DFT results

β-Si₃N₄ (0001) facet functionalized with NH₂ at 6.0/nm² and NH at 6.0/nm², N atom (in C7H14HfN3; bonded to H, N and Hf; accepting an H bond from N) of the adsorbed product of the step N-Hf(C5H5)(NMe2)2* + N2H4 → N-Hf(C5H5)(NMe2)(NHNH2)* + HNMe2 (earlier: HfCp(NMe2)3 binds at N-H and loses NMe2 as HNMe2), coverage 0.67 per nm² by r²SCAN+rVV10 (remark: the product may have lower forms) => bond distance R(N–H) 1.01 angstrom, interatomic distance between bonded N atoms 1.43 angstrom, bond distance R(N–Hf) 2.07 angstrom, acceptor···H separation in the H bond accepted from N–H 2.27 angstrom, vertical distance above the highest heavy atom of the adsorbate-free surface 2.6 angstrom
the gas-phase dissociative ionization e⁻ + SiH2(thf) → SiH2 + THF⁺ + 2 e⁻, thf: tetrahydrofuran by ωB97M-V//ωB97X-D3(BJ) (remark: not checked against measurements) => E_th (thermochemical, 0 K) 10.16 eV